Crystal & Space group & observed & Theory & Result \\
\hline
TaRhBa2O6 & Fm-3m & - & PET-MAD-S 1.6 (machine-learned potential) & Voigt–Reuss–Hill shear modulus 101.8 GPa; VRH Young's modulus 253.8 GPa; elastic stiffness constant C11 343.7 GPa; elastic stiffness constant C12 78.57 GPa; elastic stiffness constant C44 85.20 GPa; Voigt-Reuss-Hill Poisson ratio ν_VRH 0.247 \\
cotunnite (PbCl2) & Pnma & shear modulus = 10.24 GPa (orthorhombic, 298 K, Hill average of single-crystal constants, Brillouin scattering elastic constants), Poisson's ratio = 0.342 (orthorhombic, single crystal, 298 K, isotropic Hill average from single-crystal elastic constants, Brillouin scattering), longitudinal speed of sound = 2.698 km/s (orthorhombic, single crystal, 298 K, isotropic Hill average from single-crystal elastic constants, Brillouin scattering), transverse speed of sound = 1.323 km/s (orthorhombic, 298 K, isotropic Hill average from single-crystal constants, Brillouin scattering elastic constants) & r2SCAN & Voigt–Reuss–Hill shear modulus 11.11 GPa; VRH Young's modulus 29.44 GPa; Voigt-Reuss-Hill Poisson ratio ν_VRH 0.325; longitudinal sound velocity v_l (polycrystalline) 2.722 km/s; transverse elastic wave velocity in the polycrystal 1.386 km/s \\
AlGa2InSb3As & P1 & - & PBEsol & Voigt–Reuss–Hill shear modulus 29.39 GPa; VRH Young's modulus 74.48 GPa; maximum phonon frequency at Γ (simulation cell) 318.9 cm⁻¹; mixing energy relative to In3AlSb3As and Ga3AlSb3As in the Cm structure 4.675 meV per atom; Voigt-Reuss-Hill Poisson ratio ν_VRH 0.267; empirical-model Hv 4.438 GPa \\
Li2MgPbSe4 & I-4 & - & SevenNet-l3i5 (machine-learned potential) & Voigt–Reuss–Hill shear modulus 10.80 GPa; VRH Young's modulus 28.59 GPa; elastic stiffness constant C11 36.90 GPa; elastic stiffness constant C12 20.70 GPa; elastic stiffness constant C13 23.17 GPa; elastic stiffness constant C33 35.57 GPa \\
YBa2SbO6 & R-3 & - & r2SCAN & Voigt–Reuss–Hill shear modulus 85.43 GPa; VRH Young's modulus 214.2 GPa; elastic stiffness constant C11 254.4 GPa; elastic stiffness constant C12 87.23 GPa; elastic stiffness constant C13 93.80 GPa \\
Ge5Si & P21 & - & PET-OMat-S (machine-learned potential) & Voigt–Reuss–Hill shear modulus 43.01 GPa; VRH Young's modulus 102.6 GPa; Voigt-Reuss-Hill Poisson ratio ν_VRH 0.192; empirical-model Hv 6.495 GPa; longitudinal sound velocity v_l (polycrystalline) 4.679 km/s; transverse elastic wave velocity in the polycrystal 2.889 km/s \\
MgSO4 & Pmn21 & - & PBEsol & Voigt–Reuss–Hill shear modulus 46.41 GPa; VRH Young's modulus 116.2 GPa; Voigt-Reuss-Hill Poisson ratio ν_VRH 0.252; longitudinal sound velocity v_l (polycrystalline) 6.708 km/s; transverse elastic wave velocity in the polycrystal 3.860 km/s \\
Pt3NiRu4P4 & P-43m & - & PBEsol & Voigt–Reuss–Hill shear modulus 100.2 GPa; VRH Young's modulus 265.9 GPa; elastic stiffness constant C11 517.5 GPa; elastic stiffness constant C12 125.4 GPa; elastic stiffness constant C44 61.69 GPa; Voigt-Reuss-Hill Poisson ratio ν_VRH 0.327 \\
YRhCuSi2 & I-4m2 & - & PET-OMAD-S (machine-learned potential) & Voigt–Reuss–Hill shear modulus 57.78 GPa; VRH Young's modulus 151.6 GPa; elastic stiffness constant C11 192.9 GPa; elastic stiffness constant C12 78.76 GPa; elastic stiffness constant C13 116.3 GPa; elastic stiffness constant C33 212.4 GPa \\
Al3Rh4Ti & P4/mmm & - & PET-OMat-S (machine-learned potential) & Voigt–Reuss–Hill shear modulus 72.51 GPa; VRH Young's modulus 192.8 GPa; elastic stiffness constant C11 294.1 GPa; elastic stiffness constant C12 106.5 GPa; elastic stiffness constant C13 170.4 GPa; elastic stiffness constant C33 216.3 GPa \\
Rh2W & Cmcm & - & SevenNet-0 (machine-learned potential) & Voigt–Reuss–Hill shear modulus 59.52 GPa; VRH Young's modulus 167.5 GPa; Voigt-Reuss-Hill Poisson ratio ν_VRH 0.407; longitudinal sound velocity v_l (polycrystalline) 5.087 km/s; transverse elastic wave velocity in the polycrystal 2.014 km/s; Debye temperature from elastic constants 277.4 K \\
CdHf2C & R-3m & - & PET-OMat-S (machine-learned potential) & Voigt–Reuss–Hill shear modulus 70.53 GPa; VRH Young's modulus 176.3 GPa; elastic stiffness constant C11 264.9 GPa; elastic stiffness constant C12 62.12 GPa; elastic stiffness constant C13 53.68 GPa; elastic stiffness constant C33 199.1 GPa \\
Pb2K4S2TeSe & Pm & - & PET-OMAD-S (machine-learned potential) & Voigt–Reuss–Hill shear modulus 5.51 GPa; VRH Young's modulus 14.34 GPa; maximum phonon frequency at Γ (simulation cell) 283.1 cm⁻¹; Voigt-Reuss-Hill Poisson ratio ν_VRH 0.300; longitudinal sound velocity v_l (polycrystalline) 2.261 km/s; transverse elastic wave velocity in the polycrystal 1.208 km/s \\
Ga5PAs3Sb & R3m & - & PET-OMat-S (machine-learned potential) & Voigt–Reuss–Hill shear modulus 36.87 GPa; VRH Young's modulus 91.04 GPa; elastic stiffness constant C11 110.4 GPa; elastic stiffness constant C12 32.31 GPa; elastic stiffness constant C13 26.61 GPa; elastic stiffness constant C33 122.7 GPa \\
MgB2GeN4 & I-42m & - & PET-OMat-S (machine-learned potential) & Voigt–Reuss–Hill shear modulus 133.1 GPa; VRH Young's modulus 335.1 GPa; elastic stiffness constant C11 334.0 GPa; elastic stiffness constant C12 173.8 GPa; elastic stiffness constant C13 161.5 GPa; elastic stiffness constant C33 434.4 GPa \\
Sn2TiZr5 & I4/mmm & - & SevenNet-l3i5 (machine-learned potential) & Voigt–Reuss–Hill shear modulus 28.00 GPa; VRH Young's modulus 77.27 GPa; maximum phonon frequency at Γ (simulation cell) 158.4 cm⁻¹; mixing energy relative to Ti3Sn and Zr3Sn in the Pm-3m structure 14.96 meV per atom; Voigt-Reuss-Hill Poisson ratio ν_VRH 0.380; longitudinal sound velocity v_l (polycrystalline) 4.524 km/s \\
CuBa2O2F & R-3m & - & PET-OMAD-S (machine-learned potential) & Voigt–Reuss–Hill shear modulus 14.92 GPa; VRH Young's modulus 40.82 GPa; elastic stiffness constant C11 83.85 GPa; elastic stiffness constant C12 52.94 GPa; elastic stiffness constant C13 35.41 GPa; elastic stiffness constant C33 62.78 GPa \\
Ca5Sr3N4Se & Cm & - & PBEsol & Voigt–Reuss–Hill shear modulus 16.35 GPa; VRH Young's modulus 43.95 GPa; maximum phonon frequency at Γ (simulation cell) 460.2 cm⁻¹; Voigt-Reuss-Hill Poisson ratio ν_VRH 0.344; longitudinal sound velocity v_l (polycrystalline) 4.623 km/s; transverse elastic wave velocity in the polycrystal 2.252 km/s \\
TaNb2MoC4 & Pmm2 & - & PET-OMat-S (machine-learned potential) & Voigt–Reuss–Hill shear modulus 169.6 GPa; VRH Young's modulus 426.9 GPa; Voigt-Reuss-Hill Poisson ratio ν_VRH 0.259; longitudinal sound velocity v_l (polycrystalline) 7.406 km/s; transverse elastic wave velocity in the polycrystal 4.225 km/s; Debye temperature from elastic constants 625.5 K \\
InCuAgY & F-43m & - & PET-MAD-S 1.6 (machine-learned potential) & Voigt–Reuss–Hill shear modulus 25.02 GPa; VRH Young's modulus 67.71 GPa; elastic stiffness constant C11 96.00 GPa; elastic stiffness constant C12 67.11 GPa; elastic stiffness constant C44 36.15 GPa; Voigt-Reuss-Hill Poisson ratio ν_VRH 0.353 \\
BiCa4TeSBr & I-4m2 & - & MACE-MPA-0 (machine-learned potential) & Voigt–Reuss–Hill shear modulus 22.55 GPa; VRH Young's modulus 56.00 GPa; maximum phonon frequency at Γ (simulation cell) 199.8 cm⁻¹; mixing energy relative to Ca4BiTe2Br and Ca4BiS2Br in the I4/mmm structure 3.085 meV per atom; Voigt-Reuss-Hill Poisson ratio ν_VRH 0.241; longitudinal sound velocity v_l (polycrystalline) 3.985 km/s \\
calcite LuBO3 & R-3c & - & PBEsol & Voigt–Reuss–Hill shear modulus 66.04 GPa; VRH Young's modulus 173.5 GPa; elastic stiffness constant C11 294.0 GPa; elastic stiffness constant C12 126.5 GPa; elastic stiffness constant C13 111.2 GPa; elastic stiffness constant C33 171.8 GPa \\
Zn2HgCdSe4 & I-4 & - & Stillinger-Weber (force field) & Voigt–Reuss–Hill shear modulus 26.23 GPa; VRH Young's modulus 68.58 GPa; maximum phonon frequency at Γ (simulation cell) 315.6 cm⁻¹; mixing energy relative to CdZnSe2 and HgZnSe2 in the I-42d structure 0.081 meV per atom; Voigt-Reuss-Hill Poisson ratio ν_VRH 0.307; longitudinal sound velocity v_l (polycrystalline) 3.884 km/s \\
Ag4SiGeS6 & Cm & - & PET-MAD-S 1.6 (machine-learned potential) & Voigt–Reuss–Hill shear modulus 10.02 GPa; VRH Young's modulus 28.30 GPa; maximum phonon frequency at Γ (simulation cell) 558.9 cm⁻¹; mixing energy relative to Ag2GeS3 and Ag2SiS3 in the Imm2 structure -1.454 meV per atom; Voigt-Reuss-Hill Poisson ratio ν_VRH 0.411; longitudinal sound velocity v_l (polycrystalline) 3.801 km/s \\